Within r2SCAN+rVV10, P63/mmc Nb2GaC(0001) on P63/mmc BN(0001) (remark: this method failed a lab check: work of separation) is found to have a separation work of 0.999 J m-2.